| formula | symmetry | functional | result |
|---|---|---|---|
| C8H18N3S3V | P2_1, no. 4 | r²SCAN+rVV10 | heat of formation -0.17 eV per atom |
| KHg2AlBr4 | P1, no. 1 | r²SCAN+rVV10 | electron effective mass m* 0.81 mₑ |
| PdSbO4 | Cmmm, no. 65 | r²SCAN | electric field gradient Vzz at Sb 12.8 ×10²¹ V/m²; electric field gradient asymmetry η at the antimony nucleus 0.85; magnitude of CQ(Sb) 168 MHz; highest Sb NQR frequency 45.7 MHz |
| Sc3Co2Si2 | Pbcm, no. 57 | r²SCAN | electric field gradient Vzz at Co 4.86 ×10²¹ V/m²; electric field gradient asymmetry η at the cobalt nucleus 0.35; magnitude of CQ(Co) 49.4 MHz; highest Co NQR frequency 10.4 MHz |